Computed values

formula; case; method; remark; result
4H-SiC; Al_Si–Sc_Si center, 4H polytype, charge -1, spin 1/2, on the hexagonal site of Si and the quasi-cubic site of Si, about Cs symmetry, nucleus: Si with 4 C at 1.87 to 1.89 Å, 4.5 Å from the atom with the most spin, mean of 2 alike; DD-PBE0 on HSE06 geometries; -; net spin on the atom (in its Voronoi cell) 0.009 electrons
zinc-blende Si0.5Ge0.5; Ni_Si center, an ordered alloy, charge +1, spin 1/2, about C3v symmetry, nucleus: Ge with 4 Si at 2.40 Å, 6.04 Å from the atom with the most spin, mean of 3 alike; HSE06 hybrid DFT; sensitive to the k-mesh; "net spin on the atom (in its Voronoi cell) 0.022 electrons; net s spin on the atom (in its PAW sphere) 0.002 electrons; net p spin on the atom (in its PAW sphere) 0.013 electrons; net d spin on the atom (in its PAW sphere) 0.001 electrons"